Simulation summary

With HSE06 hybrid DFT, we obtain for MnGaRuO6 in P42nm a theoretical band gap of 1.1 eV.

Calculations on trirutile Cr2WO6 with HSE06 hybrid DFT yield a theoretical band gap of 2.8 eV.

Calculations on double perovskite Sr2CrTaO6 with HSE06 hybrid DFT yield a theoretical band gap of 3.8 eV.

Calculations on ScPtP in P-6m2 with r2SCAN meta-GGA yield a theoretical band gap of 0.0 eV.

With HSE06 hybrid DFT, we obtain for K2NaIrF6 (potassium sodium iridium fluoride) in #225 a theoretical band gap of 4.6 eV.

Calculations on YAlO3 in Cmcm with HSE06 hybrid DFT yield a theoretical band gap of 5.7 eV.

Calculations on Cu3CrTe2S2 in #35 with HSE06 hybrid DFT yield a theoretical band gap of 0.0 eV.

Calculations on Cs2SnSe2S in #12 with HSE06 hybrid DFT yield a theoretical band gap of 3.0 eV.

With r2SCAN+U, we obtain for SrCuTeO5 in #15 a theoretical band gap of 1.6 eV.

With HSE06 hybrid DFT, we obtain for ordered Sb2Se2.625S0.375 in #2 a theoretical band gap of 1.5 eV.

With HSE06 hybrid DFT, we obtain for C4H12Cl2CoN20 in #104 a theoretical band gap of 4.6 eV.

Calculations on RbK2Mg2Cl7 (rubidium potassium magnesium chloride) in #139 with HSE06 hybrid DFT yield a theoretical band gap of 6.2 eV.

With HSE06 hybrid DFT, we obtain for γ-YH3 in #165 a theoretical band gap of 0.4 eV. Experiment gives it a band gap of 2.45 eV.

Calculations on MgCo4P12O36 in P1 with r2SCAN+U yield a theoretical band gap of 0.0 eV.

Calculations on Ge5As2Te8 in #164 with HSE06 hybrid DFT yield a theoretical band gap of 0.2 eV.

Calculations on Na3Ag2HP4O14 in #2 with HSE06 hybrid DFT yield a theoretical band gap of 2.4 eV.

With HSE06 hybrid DFT, we obtain for ordered Li2Se0.5S0.5 in #123 a theoretical band gap of 3.9 eV.

With HSE06 hybrid DFT, we obtain for ordered InTe0.75Se0.25 in #13 a theoretical band gap of 0.0 eV.

With HSE06 hybrid DFT, we obtain for Yb3SbI2Br in #123 a theoretical band gap of 1.2 eV.

With HSE06 hybrid DFT, we obtain for USbN in #129 a theoretical band gap of 0.0 eV.

Calculations on KTlSe3 (potassium thallium selenide) in #36 with r2SCAN+rVV10 yield a theoretical band gap of 0.6 eV.

Calculations on ordered PuBr0.5Cl2.5 in #6 with r2SCAN+rVV10 yield a theoretical band gap of 0.8 eV.

With r2SCAN meta-GGA, we obtain for intermetallic TiFe2Ni in #123 a theoretical band gap of 0.0 eV.

With HSE06 hybrid DFT, we obtain for C5H3Br2N in #62 a theoretical band gap of 4.5 eV.